DFT results

DFT-HSE06 run on Ba3Fe3Si2TaO14 (P321, trigonal), neutral Ta_Si center, supercell size: 46 atoms (remark: not the ground state) finished: calculated widest gap in the density of states around EF = 2.595 eV, calculated HOMO-LUMO gap = 0.585 eV, M_tot per cell = 29 μ_B, highest spin moment of any atom = 3.976 μ_B
r2SCAN+SOC run on hP16-WB3, neutral W_i center, boron-rich, 48 atoms/cell (remark: doubtful: it includes the strain energy of another functional's geometry) finished: formation energy = 2.84 eV
HSEsol run on RbNiBr3 (P63/mmc) (remark: not the ground state) finished: highest spin moment of any atom = 1.624 μ_B
DFT-r2SCAN run on Al5NiTi (R3m, rhombohedral) finished: N(E) within ~0.4 eV of EF = 0.492 states/eV per atom
DFT-r2SCAN run on Mg3Ir2CuIn3 (P-62m), (10-10) surface, 6.6 Å film finished: N(E) within ~0.2 eV of EF = 0.414 states/eV per atom
DFT-PBEsol run on AlGaCaS4 (Cmcm, orthorhombic), neutral V_Al center, 56-atom supercell, referenced to the pure elements finished: formation energy = 6.05 eV
DFT-r2SCAN run on Pd3Au4Bi (I4/mmm) finished: N(E) within ~0.4 eV of EF = 0.411 states/eV per atom
DFT-HSE06 run on Cd5S4Te (I-4m2, tetragonal) finished: calculated widest gap in the density of states around EF = 1.319 eV, calculated HOMO-LUMO gap = 1.319 eV; vs experimental value: CdS0.8Te0.2 (alloy, wurtzite, P63mc): optical gap = 2.0 eV (film, direct allowed transition, optical transmission)
DFT-r2SCAN run on SiO2 (C2/m, monoclinic), Pd_Si center (site 1 of 2), 1 out of 12 finished: substitution energy = 11.71 eV
r2SCAN+SOC run on Ga2Mg5Ba (Immm, orthorhombic) finished: N(E) within ~0.2 eV of EF = 0.391 states/eV per atom
DFT-PBEsol run on In2Zn2Mg2Sr (R-3m, rhombohedral) finished: compression modulus = 44 GPa
rVV10 run on TiSnTaS6 (Cm), sheet, 2 layers finished: cleavage energy Ecl = 0.42 J m⁻²
DFT-r2SCAN run on SnCuAu4Mg2 (R-3m, rhombohedral) finished: lattice constant a = 4.579 Å, c lattice constant = 23.21 Å
PBEsol+D3(BJ) run on ZnCaBa4, (101) slab, ~8 Å thick, indexed on the ordered crystal's axes finished: N(E) within ~0.2 eV of EF = 1.790 states/eV per atom
rMS-RPBEl run on Y4As3Sb (Cmmm), neutral Y vacancy (next to 5 As and 1 Sb), 32-atom cell, from the pure elements (remark: doubtful: it includes the strain energy of another functional's geometry) finished: formation energy = 5.91 eV
DFT-r2SCAN run on Ti3Ta2Zr3Si8 (Pm, monoclinic), neutral V_Zr center (site 2 of 3), supercell size: 32 atoms finished: average displacement of first-nearest-neighbor atoms away from the defect site = -0.066 Å, maximum change in position of a host atom = 0.115 Å